orthorhombic Sc2Zn5In (space group Amm2, orthorhombic) / DFT-r2SCAN / formation energy -0.31 eV/atom
monoclinic AgPtF5 (space group C2/c, monoclinic) / DFT-r2SCAN / formation energy -1.46 eV/atom
Ge0.875Ag0.125S (space group Pnma), random alloy / r²SCAN+rVV10 / formation energy -0.22 eV/atom
Ba0.476Pb0.524TiO3 (space group P4mm, tetragonal), chemically disordered alloy / DFT-r2SCAN / formation energy -2.95 eV/atom
rhombohedral ZnPtF6 (space group R-3, rhombohedral) / DFT-r2SCAN / formation energy -1.96 eV/atom
rhombohedral Ca4NiO6 (space group R-3c, rhombohedral) / r²SCAN+U / formation energy -2.64 eV/atom
Pb0.486Ba0.514Te (space group Fm-3m, cubic), chemically disordered alloy / r²SCAN+rVV10 / formation energy -1.29 eV/atom
Bi2O1.875S1.125 (space group P21/c, monoclinic), chemically disordered alloy / DFT-r2SCAN (remark: The cell didn't keep the structure that is given, since its atoms moved up to 2.2 Å from their sites, so its values are those of a distorted form) / formation energy -0.89 eV/atom
orthorhombic Ba2Au3 (space group Cmcm, orthorhombic) / DFT-r2SCAN / formation energy -0.80 eV/atom
monoclinic V5Te8 (space group C2/m, monoclinic) / r²SCAN+rVV10 / formation energy -0.56 eV/atom
CaMgPt (space group Pnma) / DFT-r2SCAN / formation energy -0.87 eV/atom
Cu2Ge0.733Sn0.267Te3 (space group Imm2, orthorhombic), chemically disordered alloy / r²SCAN+rVV10 / formation energy -0.11 eV/atom
Nb0.25V0.75Al3 (space group I4/mmm), random alloy / DFT-r2SCAN / formation energy -0.37 eV/atom
Sc0.7Ti2.3InN (space group Pm-3m, cubic), chemically disordered alloy / DFT-r2SCAN / formation energy -1.02 eV/atom
Zr1.5Ta0.5Si (space group I4/mcm, tetragonal), chemically disordered alloy / DFT-r2SCAN / formation energy -0.76 eV/atom
tetragonal MnNi2Al3 (space group P4/mmm, tetragonal) / DFT-r2SCAN / formation energy -0.55 eV/atom
tetragonal CdZnTe2 (space group I-42d, tetragonal) / r²SCAN+rVV10 / formation energy -0.52 eV/atom
Ge0.875Zn0.125Se (space group Pnma, orthorhombic), chemically disordered alloy / r²SCAN+rVV10 / formation energy -0.24 eV/atom
SrZr0.5Sn0.5O3 (space group I4/mcm), random alloy / DFT-r2SCAN (remark: The cell didn't keep the structure that is given, since the atoms of one kind of site moved 0.34 Å together, so its values are those of a distorted form) / formation energy -3.04 eV/atom
orthorhombic InAlN2 (space group Pna21, orthorhombic) / DFT-r2SCAN / formation energy -0.85 eV/atom
Th3P4-type Zr3N4 / DFT-r2SCAN / formation energy -1.75 eV/atom
rhombohedral Li4BaZn3F12 (space group R32, rhombohedral) / DFT-r2SCAN / formation energy -2.99 eV/atom
Mo0.641Sn0.359S2 (space group R3m, rhombohedral), chemically disordered alloy / r²SCAN+rVV10 / formation energy -0.55 eV/atom
Ca0.625Sr0.375SnO3 (space group Pnma, orthorhombic), chemically disordered alloy / DFT-r2SCAN / formation energy -2.48 eV/atom
Sn0.381Ge0.619O2 (space group P42/mnm), random alloy / DFT-r2SCAN / formation energy -1.79 eV/atom
Mg0.5Zn0.5WO4 (space group P2/c), random alloy / DFT-r2SCAN / formation energy -2.40 eV/atom
Ba1.5Sr1.5GeO (space group Pnma, orthorhombic), chemically disordered alloy / r²SCAN+rVV10 / formation energy -1.58 eV/atom
B0.969Ga0.031P (space group F-43m, cubic), chemically disordered alloy / DFT-r2SCAN / formation energy -0.46 eV/atom
Ag1.25Cu0.75CdGeS4 (space group Pmn21, orthorhombic), chemically disordered alloy / DFT-r2SCAN / formation energy -0.47 eV/atom
Bi1.917Eu0.083Te3 (space group R-3m), random alloy / r²SCAN+rVV10 / formation energy -0.32 eV/atom
Pb0.867Ru0.133Te (space group Fm-3m, cubic), chemically disordered alloy / r²SCAN+rVV10 / formation energy -0.32 eV/atom
Ni0.75Co0.25O (space group Fm-3m, cubic), chemically disordered alloy / r²SCAN+U / formation energy -1.23 eV/atom